{"compound": "formation of SiH2N(CH3)2* and H* from SiH3N(CH3)2* on the Co/Si-terminated CoSi(100) slab with CH2CHCH2 preadsorbed at a surface density of 3.4 nm⁻²", "system": "A = 1.17 nm²", "method": "rev-vdW-DF2", "remark": "this method missed its lab check on clean surfaces' barriers; an adsorbed state may be short-lived; it may split as it lands; the barrier may be too high, as the path starts above the reactants' lowest state; the layer rearranges into a higher form than its reference, and a lower one may exist", "activation energy from the adsorbed reactant [eV]": 0.34}
{"compound": "MoO2Cl2(a) → MoOCl2(a) + O(a) on the Mo(321) surface with a preadsorbed silicon density of 5.4 atoms/nm²", "system": "A = 1.11 nm²", "method": "r2SCAN+rVV10//rev-vdW-DF2", "remark": "the same calculation in rev-vdW-DF2 missed its lab check on clean surfaces' barriers; it may split as it lands", "activation energy from the adsorbed reactant [eV]": 0.42}
{"compound": "surface dissociation step Hf(NH)Br3* + * → HfNBr3* + H* on Hf/N-terminated HfN(100)", "method": "RPBE//rev-vdW-DF2", "activation energy from the adsorbed reactant [eV]": 1.85}
{"compound": "the reaction Al(N(CH3)2)F* → Al(N(CH3)2)* + F* on Al-terminated D023-ZrAl3(110)", "method": "rev-vdW-DF2", "remark": "this method missed its lab check", "activation energy from the adsorbed reactant [eV]": 0.71}